Computed values

InSbTe3 (R3m, rhombohedral) | derived from HSE06, and from the study of doping limits (r2SCAN+rVV10, against HSE06's band edges) | doping-limit window width: 0.72 eV